First-principles data

| Crystal | Case | Method | Bader charge of the reacting Cu atom at the transition state [e] | Bader charge of the reacting C atom at the transition state [e] | Bader charge of the reacting H atom at the transition state [e] |
|---|---|---|---|---|---|
| bare copper(111) | reaction Ru(EtCp)2 → C14H17Ru* + H* (by C-H scission; Ru(EtCp)2 = bis(ethylcyclopentadienyl)ruthenium) at a full inhibitor layer of p-toluidine (bound by toluidine → C7H8N* + ½ H2; 4.0 per nm²), A = 1.48 nm² per cell | r2SCAN+rVV10 | 0.17 | -0.18 | -0.14 |